compound & space group & case & method & remark & result \\
\hline
monoclinic hafnium dioxide & - & Rh_Hf, overall spin moment 2 μB when the defect charge is +1, 1 μB when it is 0 & DD-r2SCAN & the spin is unsure; the carrier changes its orbital on the way; the host also self-traps holes; such barriers missed their lab check, and real ones can be far lower & Marcus-theory energy barrier to hole capture, initial charge 0 0.05 eV \\
wurtzite gallium(III) nitride & P6₃mc & K_Ga, overall spin moment 2 μB when the defect charge is 0, 1 μB when it is -1 & DD-r2SCAN & the spin is unsure; such barriers missed their lab check, and real ones can be far lower & Marcus barrier for conduction-band electron capture by the 0 charge state 0.89 eV; Marcus-theory energy barrier to hole capture, initial charge -1 0.24 eV \\
diamond cubic silicon & Fd3̄m & nearest-neighbor V_Si–Oᵢ pair, overall spin moment 1 μB when the defect charge is +1, 0 μB when it is 0 & r²SCAN & a lower electronic state was found; other motions may carry the capture; one charge would lose its carrier to a band; from an extrapolated curve; such barriers missed their lab check, and real ones can be far lower & Marcus barrier for conduction-band electron capture by the +1 charge state 0.26 eV \\
beta-silicon nitride & P6₃/m & Irᵢ, overall spin moment 1 μB when the defect charge is +2, 2 μB when it is +1 & r²SCAN & the carrier changes its orbital on the way; such barriers missed their lab check, and real ones can be far lower & Marcus barrier for conduction-band electron capture by the +2 charge state 2.21 eV; Marcus-theory energy barrier to hole capture, initial charge +1 0.00 eV \\
alpha-quartz silicon dioxide & - & C_O, overall spin moment 2 μB when the defect charge is 0, 1 μB when it is -1 & HISS & such barriers missed their lab check, and real ones can be far lower & Marcus barrier for conduction-band electron capture by the 0 charge state 0.51 eV \\
4H-silicon carbide & - & Be_C, at the k site of C, total magnetic moment 1 μ_B for q = +3 and 0 μ_B for q = +2 & r²SCAN & it has rearranged away from the named sites; a lower electronic state was found; such barriers missed their lab check, and real ones can be far lower & Marcus barrier for conduction-band electron capture by the +3 charge state 0.90 eV; Eb,p (classical, CC diagram, q = +2 before capture) 0.01 eV; Marcus-theory energy barrier to hole capture, initial charge +2 0.01 eV \\